Calculated properties

Q: What does DFT-r2SCAN give for PdIrO4 (space group #10)?
A: The V/N is 11 Å^3/atom.